DFT results

r2SCAN predicts that AgPdPb$_8$ intermetallic (#21) has an average nearest-neighbor distance around Ag (CN = 8) of 3.019 Å.